First-principles data

PBE0-D3(BJ) on r²SCAN+rVV10 geometries gives the reaction Si-O + HCl → Si-Cl + H-O of one molecule with one Si-O bond in standard-density a-SiO₂ network prepared by the bond-switch technique (at one Si–O–Si linkage of 130°, 1.63 Å breaking bond selected for a low-energy final state, target Si bonded to 4 O, leaving O to 2 Si) (remark: barely checked against measurements; the glass is a bond-switching model; probably about 0.2 eV too low, to judge by coupled cluster on molecules) a reaction barrier measured from the free molecule and the empty glass of 0.81 eV and an E_act with respect to the molecule's most favorable state next to the bond of 1.11 eV. HSE06-D3(BJ)//r²SCAN+rVV10 predicts that the reaction O-Ti(NMe2)3* + O3 → O-Ti(NMe2)2(NMeCH2-OOOH)* (oxidant's insertion; following O-H* + Ti(NMe2)4 → O-Ti(NMe2)3* + HNMe2; the grafted Ti is bonded to one O of the surface) on hydroxylated anatase TiO₂(001) with 4.7 terminal OH/nm² (1.28 nm² supercell) (remark: not checked against measurements; one determinant describes ozone poorly; the starting surface has a lower form) has a transition state energy with respect to the isolated reactants of -0.36 eV and a reverse barrier height Eb,rev of 2.08 eV. r²SCAN on r²SCAN+rVV10 geometries gives the reaction Si-O + NH3 → Si-NH2 + H-O of one molecule with one Si-O bond in amorphous Hf2Si2O5N2 (at one 1.61 Å bond picked for a low transition state, with the attacked Si bonded to 3 O and 1 N, and the leaving O to 1 Si and 1 Hf at an angle of 166° to the bond) (remark: barely checked against measurements; a learned potential made the glass; other bonds change too; probably about 0.2 eV too low, to judge by coupled cluster on molecules; the search is unsure in glasses with a metal; the highest of 2 saddles; the attacked bond doesn't fully break; a higher saddle may lie on the way) a reaction barrier measured from the free molecule and the empty glass of 0.85 eV. r²SCAN+rVV10 gives the reaction Si-Si + CH3OH → Si-OCH3 + H-Si of one molecule with one Si-Si bond in amorphous hydrogenated silicon with 10 at.% hydrogen content (simulated as H₁₂Si₁₀₈) (local geometry of one bond chosen for a low-lying saddle point: length 2.47 Å, target Si attached to 4 Si, departing Si attached to 4 Si at 102°, 104° and 135° relative to the bond) (remark: barely checked against measurements; a learned potential made the glass; other bonds change too; some cells of the glass have a lower form; probably about 0.2 eV too low, to judge by coupled cluster on molecules; the highest of 3 saddles) a reaction barrier measured from the free molecule and the empty glass of 0.52 eV. r²SCAN on r²SCAN+rVV10 geometries predicts that the reaction Ga-O + H2 → Ga-H + H-O of one molecule with one Ga-O bond in amorphous Ga2O3 (at one 1.79 Å bond picked for a low transition state, with the attacked Ga bonded to 4 O, and the leaving O to 2 Ga at an angle of 103° to the bond) (remark: barely checked against measurements; a learned potential made the glass; other bonds change too; probably about 0.2 eV too low, to judge by coupled cluster on molecules; the search is unsure in glasses with a metal; reducing the cations instead may be far more favourable; includes a lasting rearrangement of the glass) has a reaction barrier measured from the free molecule and the empty glass of 0.51 eV. PBE0-D3(BJ) on r²SCAN+rVV10 geometries gives the reaction Hf-O + H2S → Hf-SH + H-O of one molecule with one Hf-O bond in amorphous HfSiO4 (mean over 3 typical bonds) (remark: barely checked against measurements; a learned potential made the glass; probably about 0.2 eV too low, to judge by coupled cluster on molecules; the search is unsure in glasses with a metal; many such bonds gave no path; at some sites the attacked bond doesn't fully break; at some sites it includes a lasting rearrangement of the glass) a reaction barrier measured from the free molecule and the empty glass of 1.49 eV. r²SCAN on r²SCAN+rVV10 geometries gives the reaction Si-O + HBr → Si-Br + H-O of one molecule with one Si-O bond in amorphous Si4O5N2 (mean over 3 typical bonds) (remark: barely checked against measurements; a learned potential made the glass; probably about 0.2 eV too low, to judge by coupled cluster on molecules; at some sites the attacked bond doesn't fully break) a reaction barrier measured from the free molecule and the empty glass of 2.61 eV and an E_act with respect to the molecule's most favorable state next to the bond of 0.83 eV. RPBE//r²SCAN+rVV10 predicts that the reaction Pt(MeCp)Me3 → Pt(MeCp)Me2* + Me* (dissociative adsorption) on clean platinum (111) surface (1.07 nm² supercell) (remark: r2SCAN+rVV10 missed its lab check on barriers; a higher saddle may lie on the way; crowded by its periodic images; its electronic state is in doubt) has a transition state energy with respect to the isolated reactants of 1.09 eV and a reverse barrier height Eb,rev of 0.71 eV.